{"compound": "L21 TaCo2Al", "system": "Cu_Al defect, substituted fraction x = 1/8", "method": "DFT (PBEsol)", "near-Fermi-level density of states (DOS, window half-width ≈ 0.4 eV) [states/eV per atom]": 0.550, "spin polarization near E_F [%]": 17.58, "total magnetic moment per cell [μ_B]": 13.67, "largest local spin magnetic moment μ_spin [μ_B]": 0.917}